First-principles data

| Compound | Space group | Method | Formation energy [eV/atom] |
|---|---|---|---|
| Tl2BiAsCl8 | Immm | PBEsol | -0.9 |